DFT results

| Compound | Space group | System | Theory | Remark | Result |
|---|---|---|---|---|---|
| adsorbate-free (0001) surface of the α polymorph of Al₂O₃ | - | band of the C-H stretch of CH3 bonded to N (the highest in wavenumber of 3 such; one mode per cell) at the reacting site after the step SiMe3(NMe2) → SiMe3* + NMe2*, simulation cell of 1.4 nm² | DFT (PBEsol) | such values missed their lab check in r2SCAN+rVV10; the product may have lower forms | wave number (harmonic) 2988 cm^-1 |
| bare Si(001)-2×1 | - | band of the antisymmetric Si-H stretch of SiH2 bonded to C and Si (one mode per cell) at the reacting site after the step Si2H6(g) → Si2H5* + H* (at the two atoms of one dimer (bare Si and bare C)), simulation cell of 2.4 nm² | rev-vdW-DF2 | the product may have lower forms | wave number (harmonic) 2114 cm^-1 |
| low-cristobalite SiO₂(101) (single-silanol coverage: 4.9 nm⁻²) | - | band of the O-H stretch of OH bonded to Ru and Si (one mode per cell) at the reacting site after the step O-H* + Ru(EtCp)(dmpd) → O-Ru(EtCp)* + Hdmpd (dmpd = 2,4-dimethylpentadienyl), simulation cell of 1.6 nm² | r2SCAN+rVV10 | such values missed their lab check in r2SCAN+rVV10; the product may have lower forms | wave number (harmonic) 3793 cm^-1; 0→1 transition wavenumber (Morse oscillator estimate) 3608 cm^-1; harmonic wavenumber with deuterium substituted for hydrogen 2760 cm^-1 |
| β-Si3N4(0001) with 6.0 NH2 and 6.0 NH per nm² | - | band of the antisymmetric C-H stretch of CH3 bonded to Si (6 modes per cell) at the reacting site after the step N-H* + SiMe3Cl → N-SiMe3* + HCl, 1.5 nm² cell | r2SCAN+rVV10 | such values missed their lab check in r2SCAN+rVV10; the product may have lower forms | intensity-weighted band centre (harmonic) 3090 cm^-1; 0→1 transition wavenumber (Morse oscillator estimate) 2962 cm^-1; harmonic wavenumber with deuterium substituted for hydrogen 2285 cm^-1 |
| monoclinic zirconium oxide | P2₁/c | Nᵢ, charge +3, C1 symmetry, local vibrational mode: the 2nd highest of 3, mainly a stretch of O-N | PBEsol at r2SCAN's lattice | its lab check passed, but had no case like this | wave number within the harmonic approximation 1193 cm^-1 |
| 4H-carborundum | - | Cᵢ–Hᵢ pair, 4H polytype, charge -1, C1 symmetry, local vibrational mode: the 5th highest of 7 found about its light atoms, mainly a stretch of Si-C | r2SCAN meta-GGA | further local modes may be missing | wave number within the harmonic approximation 1039 cm^-1; harmonic frequency with ¹³C substituted for ¹²C at the defect C atom 1031 cm^-1; harmonic frequency with one ¹²C atom 1.46 Å from the defect's C replaced by ¹³C 1023 cm^-1 |
| gaseous Sb4 | - | name: tetraantimony | ωB97X-D3(BJ) | - | harmonic wave number ν̃ of vibration 1 of 6 in order of increasing energy 162 cm^-1; harmonic wave number ν̃ of vibration 2 of 6 in order of increasing energy 162 cm^-1; harmonic wave number ν̃ of vibration 3 of 6 in order of increasing energy 212 cm^-1; harmonic wave number ν̃ of vibration 4 of 6 in order of increasing energy 212 cm^-1; harmonic wave number ν̃ of vibration 5 of 6 in order of increasing energy 212 cm^-1; harmonic wave number ν̃ of vibration 6 of 6 in order of increasing energy 287 cm^-1 |
| hydroxylated m-HfO₂(1̄11) (2.3 terminal OH and 2.3 μ-OH per nm²) | - | band of the bend of OH bonded to two Hf (the 4th highest in wavenumber of 4 such; one mode per cell) at the reacting site after the step O-H* + Hf(OMe)4 → O-Hf(OMe)3* + MeOH, simulation cell of 1.3 nm² | r2SCAN+rVV10 | such values missed their lab check in r2SCAN+rVV10; the product may have lower forms | wave number (harmonic) 772 cm^-1 |
| gaseous SbO2Cl⁻ | - | doublet, anion of: chlorodioxoantimony | ωB97X-D3(BJ) | - | harmonic wave number ν̃ of vibration 1 of 6 in order of increasing energy 157 cm^-1; harmonic wave number ν̃ of vibration 2 of 6 in order of increasing energy 182 cm^-1; harmonic wave number ν̃ of vibration 3 of 6 in order of increasing energy 230 cm^-1; harmonic wave number ν̃ of vibration 4 of 6 in order of increasing energy 294 cm^-1; harmonic wave number ν̃ of vibration 5 of 6 in order of increasing energy 727 cm^-1; harmonic wave number ν̃ of vibration 6 of 6 in order of increasing energy 768 cm^-1 |
| hydroxyl-covered wurtzite-type ZnO(0001) with 5.6 bridged OH groups per nm² | - | gain peak (mostly the antisymmetric C-H stretch of CH3 bonded to Si) in the infrared difference spectrum (after less before, reacting groups only, field normal to the surface, 20 cm-1 line width) of the step O-H* + SiMe3(NMe2) → O-SiMe3* + HNMe2, simulation cell of 1.1 nm² | r2SCAN+rVV10 | such values missed their lab check in r2SCAN+rVV10; the slab has an unscreened polarization field; the product may have lower forms | wave number (harmonic) 3083 cm^-1 |
| GaN (gallium(III) nitride) | - | Li_Ga–Hᵢ pair, charge -1, C3v symmetry, local vibrational mode: the 3rd highest of 6, mostly of atoms other than the defect's H and Li, in a phonon gap | r2SCAN meta-GGA | its lab check passed, but had no case like this | wave number within the harmonic approximation 509 cm^-1 |
| gaseous CFClBr⁺ | - | singlet, cation of: bromochlorofluoromethyl radical | ωB97X-D3(BJ) | - | harmonic wave number ν̃ of vibration 1 of 6 in order of increasing energy 272 cm^-1; harmonic wave number ν̃ of vibration 2 of 6 in order of increasing energy 393 cm^-1; harmonic wave number ν̃ of vibration 3 of 6 in order of increasing energy 571 cm^-1; harmonic wave number ν̃ of vibration 4 of 6 in order of increasing energy 593 cm^-1; harmonic wave number ν̃ of vibration 5 of 6 in order of increasing energy 1120 cm^-1; harmonic wave number ν̃ of vibration 6 of 6 in order of increasing energy 1395 cm^-1 |
| AlN(101̄0) with 1 ML NH₂ atop surface Al and 1 ML H atop surface N (one per site) | - | band of the N-H stretch of weakly hydrogen-bonded NH bonded to three Al (one mode per cell) at the reacting site before the step N-H* + Hf(NEtMe)4 → N-Hf(NEtMe)3* + HNEtMe, simulation cell of 0.9 nm² | rev-vdW-DF2 | - | wave number (harmonic) 3172 cm^-1 |
| hydroxylated tetragonal SrTiO3(001), SrO-ended, with 3.3 OH that bridge two Sr and 3.3 lattice OH per nm² | - | band of the skeletal bend at OH bonded to two Sr and Ti (mixed with the skeletal bend at OH bonded to two Sr; 3 modes per cell), simulation cell of 1.2 nm² | DFT (PBEsol) | such values missed their lab check in r2SCAN+rVV10; the real surface's full reconstruction is left out; less sure, as it couples to atoms that were held | intensity-weighted band centre (harmonic) 488 cm^-1 |
| gaseous C2F⁻ | - | singlet, anion of: fluoroethynyl radical | ωB97X-D3(BJ) | - | harmonic wave number ν̃ of vibration 1 of 4 in order of increasing energy 336 cm^-1; harmonic wave number ν̃ of vibration 2 of 4 in order of increasing energy 337 cm^-1; harmonic wave number ν̃ of vibration 3 of 4 in order of increasing energy 941 cm^-1; harmonic wave number ν̃ of vibration 4 of 4 in order of increasing energy 2114 cm^-1 |
| bixbyite In2O3 | Ia-3 | C on O's site next to W on In's site, charge +3, C1 symmetry, local vibrational mode: the 2nd highest of 2 found about its light atoms | RPBE at r2SCAN's lattice | its lab check passed, but had no case like this | wave number within the harmonic approximation 724 cm^-1 |
| HfZrO₄ (hafnium zirconate) | Pc | Hᵢ–Oᵢ pair, polar orthorhombic phase, Hf and Zr in alternate (001) planes, charge -1, at a 3-fold site of O, C1 symmetry, local vibrational mode: the 2nd highest of 3 found about its light atoms, a bend or wag of H across its bond to O | HSE06 at r2SCAN's lattice | further local modes may be missing | wave number within the harmonic approximation 1101 cm^-1 |